DFT results

Task: estimate the r2SCAN+rVV10 result for HfSnO4 [No. 30].
Answer: average volume per atom 12 Å3/atom

Task: estimate the r2SCAN result for AgAu3Sc4O8 [No. 166].
Answer: net magnetic moment μ 0.0 μ_B/atom

Q: What does r2SCAN+rVV10 give for K2LuHfO3N [No. 31]?
A: The formation energy from the elements is -2.6 eV/atom.

Task: estimate the r2SCAN result for Hg5Cd12SnSe6S12 [No. 8].
Answer: ion-clamped dielectric constant (r²SCAN) 6.82